DFT results

crystal, space group, system, functional, calculated band gap [eV], measured
monoclinic As4Ca5P4(010) slab, C2/m, 18.1 Å thick film, r2SCAN+D3(BJ), 1.39, -
cubic AlCuPdZn(110) slab, F-43m, 8.4 Å thick film, HSE06, 0.00, -
monoclinic As2In5NP2(010) slab, Cm, 8.2 Å thick film, HISS, 1.81, -
hexagonal AsHfOs(10-10) slab, P-62m, 11.3 Å thick film, HSE06, 0.00, "bulk AsHfOs (C22 (Fe2P type), P-62m): band gap = 0 eV (a metal, no gap)"
Y2RhGa3, -, "(10-10) film, about 14 Å thick (on the ordered crystal's own axes)", HSE06, 0.00, -
monoclinic Co3Mo2NiSi6, Pm, -, SCAN+rVV10, 0.00, -
ZrW4Mo5, P4/mmm, "(101) surface, 6.2 Å film", HISS, 0.00, -
orthorhombic Ce2CuMg4Pt, Amm2, -, HSE06, 0.00, -